Simulation summary

At the PBEsol level, zinc blende GaN with Zn on 16.7% of the cation sites and Sn on 16.7% of the cation sites (stress-free, one quasi-random Ga32Zn8Sn8N48 cell) (remark: not checked against measurements) shows a ΔE vs. wurtzite (B4) of -9.5 meV per formula unit.
According to PW6B95-D3(BJ)//ωB97X-D3(BJ), the encounter complex for gas-phase conversion of SnH(CH3)3 and BH3 into SnH2(CH3)2 and BH2CH3 by ligand exchange (singlet) (remark: not checked against measurements) has a relative enthalpy ΔH at 298 K (isolated reactants taken as zero) of -84.3 kJ/mol.
At the r2SCAN level, an O atom (bonded to 3 Ga; 2.52 Å from the defect) at interstitial H (charge +1; as a hydroxyl; nearest metals Ga at 2.3 Å, In at 2.4 Å, Ga at 2.5 Å, In at 2.7 Å and Ga at 2.8 Å) in amorphous InGaO_x (In/Ga = 1/5) (remark: not checked against measurements; a learned potential made the glass; without the cell's charged background, about 0.2 eV higher per unit of positive charge; with the core hole its sign may differ) shows an O 1s XPS binding energy shift (initial-state approximation) referenced to the mean of all O sites in the defect-free film of 0.29 eV and an initial-state ΔBE(O 1s) vs. the same atom without the defect of 0.21 eV.
According to r2SCAN, the Y(La)-O(i) associate in hexagonal La2O3 (space group P-3m1, No. 164) (charge -2, on the O site with 4 La at 2.37 to 2.45 Å) has a Bader effective charge of an individual La atom at a distance of 3.1 Å from the defect center of 2.07 e, a Bader effective charge of an individual O atom at a distance of 3.3 Å from the defect center of -1.36 e, a Bader effective charge of an individual O atom at a distance of 3.4 Å from the defect center of -1.41 e, a Bader effective charge of an individual La atom at a distance of 3.8 Å from the defect center of 2.08 e, a Bader effective charge of an individual La atom at a distance of 4.2 Å from the defect center of 2.06 e and a Bader effective charge of an individual La atom at a distance of 4.3 Å from the defect center of 2.08 e.
According to HISS, an N vacancy near the pseudomorphic Al0.5Ga0.5N/GaN(0001) interface (1.5 Å into the Al0.5Ga0.5N from interface 2, the N face, (000-1), of GaN against Al0.5Ga0.5N, at a site bonded to 2 Al + 2 Ga) (remark: one site in one model; the same calculation in HSE06 missed its lab check) has an ε(+3/+1) − E_VBM, GaN of 0.84 eV, an ε(+1/0) − E_VBM, GaN of 3.67 eV and an ε(0/-1) − E_VBM, GaN of 3.94 eV.
According to RPBE on rescaled r²SCAN geometries, the substitutional As-As pair on Si sites in NiSi (space group Pnma, No. 62) (MnP type structure, 96-site supercell, 3.77 Å apart, on lattice sites 3.80 Å apart, sharing 2 host neighbours) (remark: not checked against measurements) has a binding energy (positive for attraction) of 0.005 eV.
According to DD-PBE0 on HSE06 geometries, the point defect Hg(C) in cubic diamond (C) (charge +1, spin 3/2, about Td symmetry, nucleus: C with 4 C at 1.49 to 1.56 Å, 1.49 Å from the atom with the most spin, mean of 12 alike) has an isotropic ¹³C hyperfine coupling constant of -4.79 MHz, a ¹³C anisotropic hyperfine parameter b (A∥ = a + 2b) of 0.74 MHz and a net spin within the atom's Voronoi cell of 0.012 electrons.
According to rev-vdW-DF2, the band of the torsion of CH3 bonded to C (2 modes per cell) at the reacting site before the step O-H* + O-SiH2(NHtBu)* → (O)2SiH2* + tBuNH2 (earlier: SiH2(NHtBu)2 binds at O-H and loses NHtBu as tBuNH2) on a-InGaZnO4 with 6.9 surface OH sites per nm² (1.2 nm² cell) (remark: not checked against measurements; one small patch, and a learned potential made the glass) has an IR intensity per cell from the dynamic dipole normal to the surface of 0.6 km/mol.
According to HSE06, the point defect Ni(Al) in rhombohedral perovskite LaAlO3 (in its lowest form at each charge) (remark: rough, as the host's stress is far from linear; not checked against measurements) has a change in charged-state formation energy at E_F = VBM, q = +1, hydrostatic ΔV/V = -1.5% of -16 meV, a change in charged-state formation energy at E_F = VBM, q = +1, hydrostatic ΔV/V = +1.5% of 14 meV, a formation energy at -2% (001) biaxial strain relative to the unstrained crystal, charge state +1, Fermi level at the valence band maximum of -19 meV, a formation energy at +2% (001) biaxial strain relative to the unstrained crystal, charge state +1, Fermi level at the valence band maximum of 77 meV, a change in defect formation energy at -1% strain under uniaxial stress along [100] for charge state +1, most favorable orientation, Fermi level at the VBM of 72 meV and a change in defect formation energy at +1% strain under uniaxial stress along [100] for charge state +1, most favorable orientation, Fermi level at the VBM of 30 meV.
At the HISS level, the point defect Sr(Al) in AlN (net spin 3 μB at charge +2 and 2 μB at charge +1, in a metastable form at charge +1) (remark: the spin is unsure; such barriers missed their lab check, and real ones can be far lower) shows a classical thermal barrier for hole capture from the 1D configuration-coordinate model, starting charge state +1 of 0.01 eV and a Marcus activation energy for hole capture by the defect in charge state +1 of 0.01 eV.
At the B3LYP-D4/C-PCM level, the second transition state in the aqueous oxidation of the Si-H bond of SiH2(SiH3)-H (a cluster model of silicon) by H2O2 with F⁻ (3 further explicit waters, etchant at 1 mol/L, its parts already together, multistep oxidation; at this point: H-O forms, Si-H breaks, O-O breaks and H transfer) shows a length of the Si–H bond to the leaving group of 1.644 Å and an absolute value of the imaginary frequency of 718 cm⁻¹.
According to r²SCAN-D4/SMD//B3LYP-D4, the aqueous cleavage of the Y-O bond of YF2(H2O)-OY(OH)2(H2O) (a cluster model of Y2O3) by HCl (3 further explicit waters, etchant at 1 mol/L, its parts already together, a path on which the metal first binds the new group) (remark: this method missed its lab check; includes the metal's uptake of water; the metal may hold too few waters; forms with a further bridge, which can be much lower, were left out) has a Gibbs energy with respect to the infinitely separated reactants of the intermediate with the bond intact and a new group other than water coordinated to the metal at 25 °C of -139.3 kJ/mol and a ΔG(separated reactants → product complex) at 25 °C of -105.2 kJ/mol.